A (101) thin film of CuNb2 (approx. thickness 8 Å, Ni instead of the outermost Cu) was studied in DFT (PBEsol), where its mean distance to the nearest neighbour equals 2.529 Å, its height between the outermost atoms equals 6.024 Å and its distance from a replaced site to the nearest atom of the rest of the film equals 2.456 Å.
Within DFT (r2SCAN), a (001) slab of AlCoNb [Pnma] (10.9 Å thick film) is found to have a mean distance to the nearest neighbour of 2.368 Å, a distance between the film's outermost nuclei of 9.364 Å and a shortest distance between two atoms of 2.248 Å.
Within DFT (PBEsol), the (11-20) surface of HfTiAsP [P-3m1] (3.6 Å film) is found to have a mean distance to the nearest neighbour of 2.453 Å, a distance between the film's outermost nuclei of 2.646 Å and a shortest distance between two atoms of 2.370 Å.
The (010) surface of Sr2Ag2Ge [C2/c] (6.0 Å film) was studied in DFT (r2SCAN), where its mean distance to the nearest neighbour equals 2.875 Å, its distance between the film's outermost nuclei equals 4.995 Å and its shortest distance between two atoms equals 2.645 Å.